At the r2SCAN meta-GGA level, decohesion at a (1̄11) layer of interstitial hydrogen atoms in HfO₂ (hafnia) (space group P2₁/c) (baddeleyite structure, axes a < b < c, β = 100°, 4.57 H per nm² or 2 per primitive cell of the plane, neutral cell, cut between atomic planes 0.67 Å apart, with O outermost on both sides, with H on the relaxed surface after cleaving) (remark: may be a surface state) shows a depth of the highest filled level below the vacuum level (of the face with H) of 6.45 eV.
According to r2SCAN meta-GGA, decohesion at a (101̄0) layer of silicon atoms substituting for nitrogen in AlN (aluminum nitride) (space group P6₃mc) (wurtzite-type, Si sheet concentration 1.62 nm⁻², i.e. 1 per 4 (1×1) cells of the plane, no net charge, original interplanar gap of 1.79 Å at the cut, each half ending in Al and N, Si at the surface following cleavage and relaxation) (remark: may depend on the slab's thickness; may be a surface state) has a depth of the highest filled level below the vacuum level (of the face with Si) of 5.12 eV.